{"formula": "RbH", "sg": "Fm-3m", "case": "on the lattice of KH", "xc": "PBEsol", "average nearest-neighbor distance ⟨dNN⟩ [Å]": 2.788, "average nearest-neighbor distance at the 6-coordinate Rb site [Å]": 2.788}
{"formula": "WSn2", "sg": "P6422", "case": "lattice parameters set to CrSn2 values", "xc": "PBE", "average nearest-neighbor distance ⟨dNN⟩ [Å]": 3.023, "average nearest-neighbor distance at the 10-coordinate W site [Å]": 3.070}
{"formula": "MoB", "sg": "Cmcm", "case": "lattice parameters set to CrB values", "xc": "PBEsol", "average nearest-neighbor distance ⟨dNN⟩ [Å]": 1.942, "average nearest-neighbor distance at the 7-coordinate Mo site [Å]": 2.176}
{"formula": "AuIn8Sb", "sg": "C222", "case": "lattice parameters set to AuSn8Sb values", "xc": "r2SCAN", "average nearest-neighbor distance ⟨dNN⟩ [Å]": 2.920, "average nearest-neighbor distance at the 6-coordinate In site [Å]": 3.130}
{"formula": "ScCu2InO4", "sg": "P-3m1", "case": "-3% biaxial strain in (0001), no Poisson relaxation", "xc": "PBE", "average nearest-neighbor distance ⟨dNN⟩ [Å]": 1.903, "shortest Cu–neighbor distance in the first coordination shell [Å]": 1.820, "longest Cu–X distance (X = first-shell neighbor) [Å]": 1.837}
{"formula": "Na2MgSe2", "sg": "Ibam", "case": "+2.4% strain along [001], no Poisson relaxation", "xc": "PBEsol", "average nearest-neighbor distance ⟨dNN⟩ [Å]": 2.693, "shortest Se–neighbor distance in the first coordination shell [Å]": 2.576, "longest Se–X distance (X = first-shell neighbor) [Å]": 3.393}
{"formula": "HfNbN2", "sg": "P-6m2", "case": "lattice parameters set to HfMoN2 values", "xc": "PBE", "average nearest-neighbor distance ⟨dNN⟩ [Å]": 2.100, "average nearest-neighbor distance at the 5-coordinate Nb site [Å]": 2.147}
{"formula": "HfV3Si4", "sg": "Pm", "case": "lattice parameters set to HfTi3Si4 values", "xc": "PBE", "average nearest-neighbor distance ⟨dNN⟩ [Å]": 2.519, "average nearest-neighbor distance at the 7-coordinate V site [Å]": 2.642}